First-principles data

crystal; symmetry; system; theory; d_min(Ca–P), q = 0 [Å]; Δr(Ca) from the lattice site, q = 0 [Å]; d_min(Ca–P), q = -1 [Å]; Δr(Ca) from the lattice site, q = -1 [Å]
InAlP2; P-4m2; Ca on Al's site; DFT (r2SCAN); 2.71; 0.32; 2.71; 0.03